Calculated properties

rhombohedral Sr2SeS [No. 166] was studied in r2SCAN+rVV10, where its shear modulus equals 33.3 GPa, its Young modulus equals 81.9 GPa, its transverse contraction ratio equals 0.23, its density ρ equals 4.13 g/cm^3, its bulk modulus −V(∂P/∂V) equals 50.3 GPa and its Ranganathan–Ostoja-Starzewski anisotropy index equals 0.61.
CrMnIr6 [P4/mmm] was studied in r2SCAN, where its DOS at EF equals 0.75 per eV per atom.
orthorhombic Al8Zn3Ca3 [No. 71] was studied in r2SCAN, where its σ_abs/V for a small spherical nanoparticle in water at λ = 400–700 nm equals 10 μm²/μm³ and its σ_abs/V for a small spherical nanoparticle in water at λ = 700–1350 nm equals 4.4 μm²/μm³.
monoclinic C14H10O4S2 [No. 15] was studied in r2SCAN+rVV10, where its C 2p orbital occupancy per atom equals 2.6, its centroid of the occupied C 2p PDOS (E_VBM = 0) equals -5.25 eV, its H 1s orbital occupancy per atom equals 0.6, its centroid of the occupied H 1s PDOS (E_VBM = 0) equals -6.39 eV, its O 2p orbital occupancy per atom equals 4.5 and its centroid of the occupied O 2p PDOS (E_VBM = 0) equals -4.77 eV.
tetragonal PbRbCsBr4 [No. 107] was studied in r2SCAN + SOC, where its energy separation of the spin-split valence bands equals 5 meV, its coefficient α of the SOC-induced valence-band spin splitting equals 0.30 eV Å, its magnitude of the conduction-band spin splitting equals 9 meV and its spin-splitting coefficient αCB equals 0.59 eV Å.
kieserite-type FeSO4·H2O was studied in r2SCAN+U, where its EFG tensor eigenvalue Vzz for Fe equals 17.8 ×10²¹ V/m², its (Vxx − Vyy)/Vzz at the Fe site equals 0.17, its EFG tensor eigenvalue Vzz for H equals 3.35 ×10²¹ V/m², its (Vxx − Vyy)/Vzz at the H site equals 0.07, its H quadrupolar coupling magnitude equals 0.231 MHz and its highest H NQR frequency equals 0.178 MHz.
Within r2SCAN+U, Sr2NiIrO6 [P1] is found to have a single-crystal elastic constant C24 of -6.3 GPa, a single-crystal elastic constant C25 of 1.2 GPa, a single-crystal elastic constant C26 of 4.8 GPa, a single-crystal elastic constant C34 of -3.2 GPa, a single-crystal elastic constant C35 of -1.2 GPa and a single-crystal elastic constant C36 of -3.7 GPa.
triclinic C9H12Cl2NO4P [No. 2] was studied in r2SCAN+rVV10, where its mean Bader effective charge QB of C equals 0.27 e, its mean Bader effective charge QB of H equals 0.18 e, its mean Bader effective charge QB of P equals 3.44 e, its mean Bader effective charge QB of O equals -1.37 e, its mean Bader effective charge QB of N equals -1.28 e and its mean Bader effective charge QB of Cl equals -0.63 e.
Within r2SCAN, tetragonal Ga16Ir3Y4 [No. 123] is found to have a DOS at EF of 0.14 per eV per atom.
Within r2SCAN, monoclinic Pt3NiB2 [No. 6] is found to have a σ_abs/V for a small spherical nanoparticle in water at λ = 400–700 nm of 14 μm²/μm³ and a σ_abs/V for a small spherical nanoparticle in water at λ = 700–1350 nm of 6.2 μm²/μm³.
monoclinic Rh3V2MgSb3 [No. 9] was studied in r2SCAN, where its mean Bader effective charge QB of Mg equals 1.62 e, its mean Bader effective charge QB of V equals 1.19 e, its mean Bader effective charge QB of Rh equals -1.23 e and its mean Bader effective charge QB of Sb equals -0.11 e.
tetragonal GaCu5BaP2 [No. 123] was studied in r2SCAN, where its mean Bader atomic volume of barium equals 25.5 Å³, its mean Bader atomic volume of copper equals 12.5 Å³, its mean Bader atomic volume of gallium equals 14.1 Å³ and its mean Bader atomic volume of phosphorus equals 22.0 Å³.
Within r2SCAN, tetragonal GaNi3Y2Si4 [No. 115] is found to have an avg. Im ε_inter for λ from 800 to 2500 nm of 22.
Within r2SCAN+rVV10, rhombohedral La2SiTe [No. 166] (remark: metallic, and in good metals electrons carry most of the heat) is found to have a Pugh's ductility index (B/G) of 1.72, a longitudinal wave speed cL of 4.26 km/s, a sound velocity vT (shear mode) of 2.44 km/s, an average speed of sound of 2.71 km/s, a Debye temperature of 253 K and a κL,min of 0.50 W/(m K).
monoclinic In2PtSr2 [No. 12] was studied in r2SCAN, where its lightness in the CIE L*a*b* color space equals 78, its color coordinate a* equals 0.00, its b* equals 6 and its CIELAB chroma equals 6.
tetragonal Cu2TaZrGe4 [No. 99] was studied in r2SCAN, where its DOS at EF equals 0.17 per eV per atom.